Simulation summary

With PET-MAD-S 1.6 (machine-learned potential), we obtain for SnAs2S2Te2 (space group I-4m2) (remark: without LO-TO splitting) a top zone-centre optical mode of 240 cm-1. Calculations on tetragonal RbKBrI (space group P4/mmm) with PBE yield a volume per atom of 45.3 A^3/atom. With PBEsol, we obtain for ilmenite cobalt metastannate (space group R-3) (lattice parameters set to MnSnO3 values) a magnetic moment per atom of 0.00 Bohr magnetons per atom. Calculations on orthorhombic Sc2GaAl2As5 (space group Imm2) with LDA yield an average electron effective mass of 0.87 m₀.